Simulation summary

Crystal	Case	Method	Remark	Initial-state In 1s binding-energy shift (relative to its element's mean in the defect-free film) [eV]	Initial-state In 1s binding-energy shift (relative to the same atom without the defect) [eV]
non-crystalline InGaZnO4 formed by cooling at 270 kelvin per picosecond	In atom (bonded to 5 O; 3.57 Å from the defect) at interstitial H (charge +1; as a hydroxyl; nearest metals Zn at 2.6 Å, In at 2.6 Å, In at 2.7 Å, Ga at 3.4 Å and Ga at 3.4 Å)	r2SCAN	not checked against measurements; a learned potential made the glass; without the cell's charged background, about 0.2 eV higher per unit of positive charge; with the core hole its sign may differ	0.45	-0.05